[HSE06 with spin-orbit coupling where it matters, at 300 K] BaTe2O6 [Cmcm]: density-of-states mass of the electrons in HSE06 = 1.15 mₑ
[HSE06 with spin-orbit coupling where it matters, at 300 K] In2Ga4O9 [P-3c1]: density-of-states mass of the electrons in HSE06 = 0.24 mₑ
[HSE06 with spin-orbit coupling where it matters, at 300 K] beta-Al2TiO5 [Cmcm]: density-of-states mass of the electrons in HSE06 = 2.75 mₑ
[HSE06 with spin-orbit coupling where it matters, at 300 K] Mg2SnO4 [Pbam]: density-of-states mass of the electrons in HSE06 = 0.33 mₑ
[HSE06 with spin-orbit coupling where it matters, at 300 K] Pr2VO4(AsO4) [I-4m2] (remark: without spin-orbit coupling): density-of-states mass of the electrons in HSE06 = 1.76 mₑ
[HSE06 with spin-orbit coupling where it matters, at 300 K] ZnBeSi2N4 [Pc]: density-of-states mass of the electrons in HSE06 = 0.41 mₑ
[HSE06 with spin-orbit coupling where it matters, at 300 K] Ruddlesden–Popper Sr3Ti2O7 [I4/mmm]: density-of-states mass of the electrons in HSE06 = 1.40 mₑ
[HSE06 with spin-orbit coupling where it matters, at 300 K] CaTa2O6 [Pm-3]: density-of-states mass of the electrons in HSE06 = 0.97 mₑ
[HSE06 with spin-orbit coupling where it matters, at 300 K] Ra4In6O13 [Iba2]: density-of-states mass of the electrons in HSE06 = 0.25 mₑ
[HSE06 with spin-orbit coupling where it matters, at 300 K] TaSbO4 [Pnna]: density-of-states mass of the electrons in HSE06 = 3.14 mₑ
[HSE06 with spin-orbit coupling where it matters, at 300 K] olivine Mg2GeO4: density-of-states mass of the electrons in HSE06 = 0.39 mₑ
[HSE06 with spin-orbit coupling where it matters, at 300 K] SrAuO2 [C2/m]: density-of-states mass of the electrons in HSE06 = 1.13 mₑ
[HSE06 with spin-orbit coupling where it matters, at 300 K] TiO(SO4) [Pnma]: density-of-states mass of the electrons in HSE06 = 4.71 mₑ
[HSE06 with spin-orbit coupling where it matters, at 300 K] pyrochlore Ca2Ta2O7: density-of-states mass of the electrons in HSE06 = 1.33 mₑ
[HSE06 with spin-orbit coupling where it matters, at 300 K] Mg3MoO6 [R-3], carriers: electrons: density-of-states mass of the electrons in HSE06 = 7.54 mₑ
[HSE06 with spin-orbit coupling where it matters, at 300 K] BaZn2O3 [Cmc21]: density-of-states mass of the electrons in HSE06 = 0.34 mₑ